Simulation summary

According to HSE06+D3, C19H14F6N2 (#2) (at 0.5 GPa) has a calculated band gap Eg of 2.64 eV.

At the rev-vdW-DF2 level, FeC6Ge2N6 (#147) (on the lattice of FeC6Sn2N6) shows a calculated band gap Eg of 3.66 eV.

According to PBEsol, NiPtAg4Cu10 (#6) (+3% uniaxial strain along [001], other dimensions held) has a calculated band gap Eg of 0.00 eV.

At the WC level, Ta5Nb4 (I4/mmm) shows a calculated band gap Eg of 0.00 eV.